First-principles data

With HSE06@PBE, we obtain for AlGaN$_{2}$ (P3m1) (ε_[0001] = +1.5%, uniaxial) a calculated smallest direct gap of 3.684 eV.